DFT results

DFT (r2SCAN) predicts that Sc2CF2 [R-3m] has a density of 3.45 g/cm³, an energy above competing phases of 13 meV/atom and a cohesive energy of 6.17 eV/atom.